First-principles data

Calculations on Ti4Hg2TlC3 (No. 160) with DFT (r2SCAN) yield an energy of formation of -0.65 eV per atom. With r2SCAN+rVV10, we obtain for Ca4PdSe3 (No. 166) an energy of formation of -1.82 eV per atom. With SCAN, we obtain for B1 BaO an energy of formation of -2.79 eV per atom. When it is measured, the formation enthalpy is -558.1 kJ/mol, or -2.892 eV/atom (cubic, 293 K). With r2SCAN+rVV10, we obtain for K2Hf3Pd9As3P4 (P21/m) an energy of formation of -0.75 eV per atom. With DFT (r2SCAN), we obtain for ScTc4As2 (No. 136) an energy of formation of -0.47 eV per atom. With DFT (r2SCAN), we obtain for Co3Au2HgSn2 (No. 69) an energy of formation of 0.13 eV per atom. With DFT (r2SCAN), we obtain for Li3CoSn2O8 (No. 2) an energy of formation of -1.66 eV per atom. Calculations on CuNb3O8 (No. 63) with DFT (r2SCAN) yield an energy of formation of -2.54 eV per atom.